DFT results

crystal  symmetry  case  functional  remark  result  experiment
Pd2GeSi  Pm  -  PBE  -  mean density of states in a window of roughly ±0.4 eV centred on E_F 0.280 states/eV per atom  -
AgO  P42/mmc  -  PBE  -  cell parameter a 3.295 Å; length of lattice vector c 5.557 Å; theoretical density 6.817 g/cc; mean nearest-neighbour (NN) spacing 2.155 Å  AgO (P21/c): density = 7.5 g/cm³ (298 K)
Ga4Al2N5P  P3m1  -1.2% equibiaxial strain in (0001)  PBE  -  ε_⊥ (normal to the (0001) plane) 0.583 %  -
ScGaGeSiO7  P1  -3% equibiaxial strain in (001)  r2SCAN  -  cell parameter a 4.662 Å; unit-cell parameter b 5.025 Å; length of lattice vector c 5.389 Å; theoretical density 4.543 g/cc; mean nearest-neighbour (NN) spacing 1.723 Å; shortest bond length from Ga to its first coordination sphere 1.872 Å  -
HfZr2NbO8  P-4m2  +0.75% equibiaxial strain in (001)  r2SCAN  doubtful: the average over energy may be far from the value at the Fermi level itself, and can even change the other way  mean density of states in a window of roughly ±0.4 eV centred on E_F 0.248 states/eV per atom  -
EuSrHfZrO6  F-43m  -  PBE  -  maximum spin magnetic moment on a single atom 6.660 μB  -
Zn2SSe  P3m1  -0.75% uniaxial strain parallel to [0001]  PBEsol  without LO-TO splitting  ω_max(Γ) 305 cm-1  -
paraelectric CsH2PO4  -  +1.12% shear, axes [001] and [010]  PBEsol  -  calculated band-gap energy 5.3 eV  -
Tl2BrI  P4/mmm  -  PBE  -  G_VRH 5.44 GPa; E_Hill 14.84 GPa; single-crystal elastic constant C11 34.38 GPa; single-crystal elastic constant C12 9.97 GPa; single-crystal elastic constant C13 10.02 GPa  -
ScSbSe2Te  R3m  -  LDA  -  E_form -0.9 eV atom⁻¹  -
TiSi2C3  Imm2  -  rev-vdW-DF2  -  calculated band-gap energy 0.0 eV  -
HfZrN2  P4/nmm  +2% biaxial strain in the (001) plane  PBE  doubtful  strain energy 16.39 meV/atom  -